Ag3SnSe2S2 (C2) by r2SCAN+rVV10 => average Ag Bader charge 0.41 e, average Sn Bader charge 1.40 e, average Se Bader charge -0.57 e, average S Bader charge -0.75 e
Cs$_{2}$SiB$_{4}$S$_{9}$ (C2) by r2SCAN+rVV10 => average Cs Bader charge 0.86 e, average Si Bader charge 2.67 e, average B Bader charge 1.71 e, average S Bader charge -1.25 e
Ni$_{4}$Cu$_{4}$Ga (I4/mmm) by r2SCAN meta-GGA => average Ni Bader charge -0.07 e, average Cu Bader charge -0.02 e, average Ga Bader charge 0.36 e
NbRhGa (P-6m2) by r2SCAN meta-GGA => average Nb Bader charge 1.12 e, average Rh Bader charge -1.03 e, average Ga Bader charge -0.08 e
EuTh$_{4}$As$_{5}$ (C2/m) by r2SCAN+rVV10 => average Eu Bader charge 1.38 e, average Th Bader charge 1.87 e, average As Bader charge -1.77 e
Ba$_{2}$CrF$_{6}$ (P2$_{1}$/c) by r2SCAN+U => average Ba Bader charge 1.73 e, average Cr Bader charge 1.55 e, average F Bader charge -0.83 e
ZrPd$_{2}$Au$_{6}$ (C2/m) by r2SCAN meta-GGA => average Zr Bader charge 1.90 e, average Pd Bader charge -0.18 e, average Au Bader charge -0.26 e
Y$_{4}$Co$_{3}$ (P$\bar{3}$) by r2SCAN meta-GGA => average Y Bader charge 1.34 e, average Co Bader charge -1.79 e